Computed values

Within rev-vdW-DF2//r²SCAN+rVV10, the reaction Ru(PhEt)(Et-chd) → Ru(PhEt)* + Et-chd* (Ru(PhEt)(Et-chd) = (1-ethyl-1,4-cyclohexadiene)(ethylbenzene)ruthenium) at a full inhibitor layer of butanethiol (bound by BuSH → C4H9S* + ½ H2; 5.7 per nm²) on bare ruthenium(0001) (1.57 nm² supercell) (remark: not checked against measurements; a surface atom is drawn up, over an unknown barrier; from a constrained structure, not a true saddle; its electronic state is in doubt) is found to have a transition-state level, with the zero of energy at the separated reactants of 7.40 eV, an ETS − EIS, with the adsorbed state as initial state (IS) of 7.91 eV and an increase in TS energy caused by the inhibitor, relative to the uninhibited surface, each at its best site of 9.07 eV.
Within optB88-vdW//r²SCAN+rVV10, the reaction [CH3O3S]* + MoO2Cl2 → Cl* + [CH3O3S]MoO2Cl at a full inhibitor layer of methanesulfonic acid (bound by MeSO3H + NH2* → CH3SO3* + NH3; 3.4 per nm²) on amorphous Si3N4 surface with 4.3 NH2 nm⁻² and 4.3 NH nm⁻² (1.16 nm² supercell) (remark: not checked against measurements; from a constrained structure, not a true saddle; its edge-sharing tetrahedra may be unusually reactive; one patch of a glass that a learned potential made; the slab has a lower form) is found to have a transition-state level, with the zero of energy at the separated reactants of 1.60 eV and an ETS − EIS, with the adsorbed state as initial state (IS) of 2.41 eV.
The reaction Ru(tmm)(CO)3 → Ru(CO)3* + tmm* (Ru(tmm)(CO)3 = tricarbonyl(trimethylenemethane)ruthenium) at a full inhibitor layer of hexanethiol (bound by HexSH → C6H13S* + ½ H2; 6.1 per nm²) on bare Cu(111) (1.48 nm² cell) was studied in r²SCAN+rVV10 (remark: not checked against measurements; from a constrained structure, not a true saddle; the inhibitors move aside, over an unknown barrier), where its transition-state level, with the zero of energy at the separated reactants equals 7.60 eV, its ETS − EIS, with the adsorbed state as initial state (IS) equals 7.92 eV and its increase in TS energy caused by the inhibitor, relative to the uninhibited surface, each at its best site equals 8.14 eV.
Within HSE06-D3(BJ)//r²SCAN+rVV10, the reaction [C2H2N3]* + HfCp(NMe2)3 → NMe2* + [C2H2N3]Hf(C5H5)(NMe2)2 (HfCp(NMe2)3 = (cyclopentadienyl)tris(dimethylamido)hafnium) at a full inhibitor layer of 1,2,4-triazole (bound by triazole + OH* → C2H2N3* + H2O; 3.4 per nm²) on amorphous SiO2 with 4.1×10¹⁴ OH/cm² (1.45 nm² supercell) (remark: not checked against measurements; a higher saddle may lie on the way; an unconfirmed saddle; one patch of a glass that a learned potential made; the slab has a lower form) is found to have a transition-state level, with the zero of energy at the separated reactants of -0.49 eV and an ETS − EIS, with the adsorbed state as initial state (IS) of 0.41 eV.